Simulation summary

rhombohedral In$_{2}$Ga$_{3}$AsSb$_{4}$(11$\bar{2}$0) surface (#160), 8.8 Å thick film
functional: HSEsol
ionisation energy: 5.01 eV

rhombohedral CsIBr$_{2}$(11$\bar{2}$0) surface (#166), 16.1 Å thick film
functional: WC
ionisation energy: 5.86 eV

monoclinic ordered MgBr$_{0.5}$I$_{1.5}$ (#6), 2D form, 3 ML
functional: rVV10
ionisation energy: 6.40 eV

monoclinic ScSbS$_{3}$ (#11), 2D form, 2 ML
functional: r2SCAN+rVV10
ionisation energy: 5.74 eV